{"formula": "Cu(acac)2 + SiHCl₃ → Cu(SiCl₃)(acac) + Hacac (gas-phase silylation)", "case": "Hacac: acetylacetone (enol), acac: acetylacetonate", "xc": "ωB97X-D3(BJ)", "Cu-Si distance (new bond in the first product) [Å]": 2.27, "Cu-Si Mayer bond order (new bond in the first product)": 0.91, "Hirshfeld charge on the Cu in the first product [e]": 0.51, "H-O distance (new bond in the second product) [Å]": 1.01, "H-O Mayer bond order (new bond in the second product)": 0.86}